Simulation summary

MS-PBEl predicts that the (10-11) facet of SrAs2O6 (P63/mcm) (7.9 Å thin film) has a valence band maximum below the vacuum level of 7.0 eV.
HISS predicts that the (010) facet of ordered Cd0.5Zn0.5S (Pmc21) (13.8 Å thin film) has a valence band maximum below the vacuum level of 6.8 eV.
PBEsol+D3(BJ) gives the (010) facet of ordered Cd0.5Hg0.5S (Pmc21) (21.5 Å thin film) a valence band maximum below the vacuum level of 5.9 eV.
HSE06 hybrid DFT gives the (110) facet of ordered Ba0.25Ca0.75Se (P4/mmm) (9.2 Å thin film) a valence band maximum below the vacuum level of 4.9 eV.
MS0 predicts that a (001) film of NdTeCl (about 8 Å thick) has a valence band maximum below the vacuum level of 6.1 eV.
GGA-PBEsol predicts that the (010) surface of Cu2CdGeSe4 (Pmn21) (13.7 Å film) has a valence band maximum below the vacuum level of 5.0 eV.
WC gives the (11-20) facet of SrPdF6 (R-3m) (14.5 Å thin film) a valence band maximum below the vacuum level of 8.3 eV.
HSE06 hybrid DFT gives the (101) facet of CaBi2F8 (I4/mmm) (10.0 Å thin film) a valence band maximum below the vacuum level of 8.7 eV.
GGA-PBEsol predicts that the (100) facet of Bi2O2S (bismuth oxysulfide) (Pnnm) (7.6 Å thin film) has a valence band maximum below the vacuum level of 5.0 eV.
HSE06 hybrid DFT predicts that the (010) facet of LaCuO3 (Pbcm) (6.3 Å thin film) has a valence band maximum below the vacuum level of 5.7 eV.
r2SCAN meta-GGA predicts that the (11-20) facet of LuTeH (P-6m2) (5.8 Å thin film) has a valence band maximum below the vacuum level of 4.7 eV.
BEEF-vdW predicts that the (100) facet of ordered Cd0.2Hg0.8S0.4Se0.6 (Imm2) (6.4 Å thin film) has a valence band maximum below the vacuum level of 5.7 eV.
r2SCAN meta-GGA gives the (100) facet of ScHfTaO6 (P42nm) (9.6 Å thin film) a valence band maximum below the vacuum level of 8.1 eV.
r2SCAN+D3(BJ)-ATM predicts that a neutral selenium-on-tellurium antisite (site 1 of 3) in a sheet of InGa5Te3Se3 (36-atom supercell) has a valence band maximum below the vacuum level of 5.5 eV.
PBEsol+D3 predicts that the (110) facet of Ga3N2P (Cmc21) (10.2 Å thin film) has a valence band maximum below the vacuum level of 5.7 eV.
GGA-PBEsol predicts that the (100) facet of ordered MgS0.8Se0.2 (I4/mmm) (5.6 Å thin film) has a valence band maximum below the vacuum level of 4.1 eV.
r2SCAN meta-GGA gives the (11-20) surface of CsSnSb (P63mc) (6.7 Å film) a valence band maximum below the vacuum level of 3.0 eV.
MS2 gives an atomically thin sheet of NiCl2 (nickel chloride) (P63mc) (1-layer-thick film) a valence band maximum below the vacuum level of 7.1 eV.
r2SCAN meta-GGA gives an atomically thin sheet of InSbO3 (R-3) (number of layers: 2) a valence band maximum below the vacuum level of 5.8 eV.
GGA-PBEsol predicts that the (010) surface of Ca3Ga2Ge4 (C2/m) (4.1 Å film) has a valence band maximum below the vacuum level of 3.8 eV.
rVV10 gives an atomically thin sheet of AlCl3 (aluminum chloride) (R-3) (number of layers: 4) a valence band maximum below the vacuum level of 8.0 eV.
DFT-LDA predicts that the (100) surface of Si2CSn (Fmm2) (12.8 Å film) has a valence band maximum below the vacuum level of 5.0 eV.
r2SCAN meta-GGA predicts that the (100) facet of PtSnS (Pca21) (6.1 Å thin film) has a valence band maximum below the vacuum level of 5.7 eV.
GGA-PBEsol gives the (110) facet of NiNbO4 (I41md) (9.3 Å thin film) a valence band maximum below the vacuum level of 6.9 eV.
HSE06 hybrid DFT predicts that a neutral hafnium-on-tin antisite in a sheet of Hf2SnSe6 (36-atom supercell) has a valence band maximum below the vacuum level of 6.4 eV.
HSE06@PBE gives a film, in (001) orientation, of CsAgCl2 (slab thickness of about 11 Å) a valence band maximum below the vacuum level of 6.6 eV.
GAM gives the (11-20) facet of ordered Hf0.5Ti0.5NiSi (R3m) (4.0 Å thin film) a valence band maximum below the vacuum level of 4.0 eV.
GGA-PBEsol predicts that the (110) surface of LaNiBi (F-43m) (4.7 Å film) has a valence band maximum below the vacuum level of 3.3 eV.
HSE06 hybrid DFT predicts that an atomically thin sheet of ZnIn2S4 (zinc indium sulfide) (P63mc) (number of layers: 2) (remark: doubtful: the k-points may have missed a band edge, or a crossing of bands) has a valence band maximum below the vacuum level of 7.3 eV.
GGA-PBEsol predicts that the (001) facet of SrPtH4 (Immm) (7.0 Å thin film) has a valence band maximum below the vacuum level of 6.0 eV.
GGA-PBEsol gives the (11-20) facet of GeHfO3 (R3m) (8.6 Å thin film) a valence band maximum below the vacuum level of 5.8 eV.
WC gives the (010) facet of Pb3S2Se (P21/m) (6.0 Å thin film) a valence band maximum below the vacuum level of 4.5 eV.